Computed values

When hexagonal barium zirconium selenide (P63/mmc) is calculated with MACE-MPA-0 (machine-learned potential), the enthalpy of formation is -1.60 eV per atom. When tetragonal ordered MgSn0.5Si0.5N2 (I-4) (biaxial ε∥ = -1%, (001) plane) is calculated with PBEsol, the orientationally averaged effective hole mass (harmonic average) is 1.108 mₑ, the E_strained − E_unstrained is 1.197 meV/atom and the average in-plane normal stress (+ tensile, − compressive) is -1.530 GPa. We ran PBE on tetragonal ordered PbS0.2Te0.8 (I4/mmm) (pressurized to 1 GPa) and found that its relative volume change is -2.367 %. When orthorhombic Hf2 Mg1 Nb1 (Pmm2) is calculated with SevenNet-0 (machine-learned potential), the bulk modulus K is 91 GPa. We ran r2SCAN+rVV10 on hexagonal Ga1 P3 Sb2 (P-6m2) and found that its calculated band gap is 0.00 eV. When orthorhombic Co1 Fe1 Mn1 Ni1 (Pmm2) (+1.6% axial strain along [100] at fixed cross-section) is calculated with PBEsol, the DOS near EF (about ±0.4 eV) is 1.245 states/eV per atom, the highest spin moment of any atom is 2.417 μB, the E_strained − E_unstrained is 2.976 meV/atom and the uniaxial stress σ (positive in tension) is 5.697 GPa. When tetragonal Al2 Nb1 Ru3 (P4/mmm) is calculated with MACE-MPA-0 (machine-learned potential), the enthalpy of formation is -0.60 eV per atom. When triclinic ordered Cd0.5Zn0.5PtF6 (P-1) is calculated with PBEsol, the enthalpy of formation is -1.78 eV per atom. We ran PBE on rhombohedral LiScF4 (lithium scandium tetrafluoride) (R-3m) (pressurized to 2.5 GPa) and found that its cell length a is 3.690 Å, its cell parameter along the c axis is 16.86 Å, its ρ is 3.204 g/cc, its mean nearest-neighbor separation is 2.104 Å, its min. Sc–1NN distance is 1.984 Å and its maximum first-shell bond length around scandium is 2.195 Å. We ran PBEsol on Pb3HgSnS5 (I4mm) (at 2 GPa) and found that its volume per atom is 23.6 Å^3/atom. When orthorhombic Pd1 Pt1 Si2 (Pmc21) (under uniaxial strain of -2% in the [001] direction) is calculated with PBEsol, the DOS near EF (about ±0.2 eV) is 0.242 states/eV per atom, the E_strained − E_unstrained is 3.932 meV/atom and the uniaxial stress σ (positive in tension) is -4.162 GPa. When cubic Bi1 Br6 Cu1 K2 (Fm-3m) (pressurized to 4 GPa) is calculated with PBE (remark: without LO-TO splitting), the top zone-centre optical mode is 213 1/cm.